- rutile-type SiO₂, (001) face, 16.2 Å film: non-SCC DFTB (tight binding) surface energy 2.33 J/m2; vs experiment: SiO2 (phase not stated): mean surface energy = 0.287 J/m² (surface free energy in vacuo)
- tetragonal Al₄CuPt in I422, substitutional indium on the aluminum site, 1 in 16: LDA density of states within about 0.4 eV of the Fermi level 0.357 states/eV per atom
- Rh2O3(II)-type In₂O₃, (010) face, 11.2 Å film: PBE computed smallest direct gap 0.231 eV; vs experiment: bulk In2O3 (cubic, Ia-3): band gap = 2.8 eV (direct)
- 2H-SiC in P6₃mc, neutral hydrogen interstitial defect, 48-atom cell: PBEsol+D3 computed widest gap near the Fermi level 1.796 eV, computed gap between filled and empty levels 0.000 eV; vs experiment: undoped SiC (2H, P63mc): band gap = 3.3 eV
- AlNbCo6 in P4/mmm, neutral Al vacancy, 32-atom cell, from the pure elements: r²SCAN (remark: doubtful: it includes the strain energy of another functional's geometry) formation energy 1.82 eV
- orthorhombic ordered In₀.₅Ga₀.₅P₀.₇₅As₀.₂₅ in Amm2: GLLB-SC computed band gap 1.28 eV
- rhombohedral Sb₂ScFeO₆ in R3m: PBEsol (remark: not the ground state; doubtful) mean electron effective mass 2.94 m_e
- orthorhombic Si₃CGe₂ in Imm2, (100) face, 9.0 Å film: PBEsol (remark: doubtful: the gap is so narrow that the bands may be crossed or inverted) computed band gap 0.03 eV
- GeSi7 in Amm2, Bi substituting for Ge, 1 in 4: r²SCAN computed widest gap near the Fermi level 0.356 eV, computed gap between filled and empty levels 0.000 eV
- rhombohedral ordered ZnS₀.₅Se₀.₅ in R3m, (11-20) face, 3.9 Å film: LDA electron affinity 3.31 eV
- antifluorite K₂Se, neutral copper interstitial defect, 24-atom cell, Se-rich: PET-MAD-S 1.6+D3(BJ) (machine-learned potential) formation energy 2.27 eV
- FeCo3 in Pm-3m, (111) surface, 8.0 Å film: MEAM (force field) surface energy 2.12 J/m2